Computed values

r²SCAN on r²SCAN+rVV10 geometries gives a surface Mo atom (bonded to O and 10 Mo, and to O of the adsorbate; 1.2 Å below the adsorbate-free surface's top heavy atom; one of 2 alike) beside reacted Si(OEt)4 (split into C6H15O3Si (on Mo and O) and C2H5O (on Mo)) on O(2×1)/Mo(110) with threefold-hollow adsorption at θ_O = 0.5 (adsorption density 0.89 nm⁻²) (remark: other products may be lower) a Bader charge of Mo (ground state) of 0.61 e and a Bader charge of Mo (with the core hole, counting its charge) of 0.17 e.